{"compound": "amorphous phase of In-Ga-Zn-O with 1:1:2 cation stoichiometry", "system": "Zn atom (bonded to 4 O; 3.83 Å from the defect) at interstitial H (charge -1; as H on metal; nearest metals Zn at 1.6 Å, In at 1.9 Å, Ga at 2.5 Å, Ga at 3.0 Å and Ga at 3.4 Å)", "method": "r²SCAN", "remark": "such values missed their lab check; a learned potential made the glass; usually not the lowest form at this charge; includes a lasting rearrangement of the glass", "QCC C_Q for Zn-67 [MHz]": -9.2, "asymmetry η_Q of the quadrupole coupling tensor": 0.76}
{"compound": "Al4Sb3As", "space_group": "P-43m", "system": "Ru on Al's site, an ordered alloy", "method": "r2SCAN+rVV10", "remark": "this charge state isn't settled", "d_NN(Ru–As) at q = -1 [angstrom]": 2.44, "off-center displacement of Ru (charge state -1) [angstrom]": 0.26}
{"compound": "reactant complex of the gas-phase protolysis Ni(tmeda)ClF + HF → Ni(tmeda)F2 + HCl", "system": "triplet; tmeda: tetramethylethylenediamine", "method": "ωB97X-D3(BJ)", "entropy change from the isolated reactants at 298 K and 1 bar [J/(mol K)]": -139.9, "internuclear distance R(F–H) of the additional bond between the two reactant fragments [angstrom]": 1.41, "F-H Mayer bond order (extra bond between the reactants)": 0.21, "net charge of the first reactant fragment from Hirshfeld population analysis [e]": 0.16, "integrated spin density on the atoms of reactant 1": 2.00}
{"compound": "cubic TiC", "space_group": "Fm-3m", "system": "V_C–He complex, He coordinated by 6 Ti and 12 C, vacancy formation energy included, He referenced to He gas and removed C to elemental C", "method": "PBEsol on rescaled r2SCAN geometries", "remark": "not checked against measurements", "solution energy E_sol excluding zero-point energy [eV]": 2.57, "dissolution energy with r2SCAN zero-point correction [eV]": 2.62}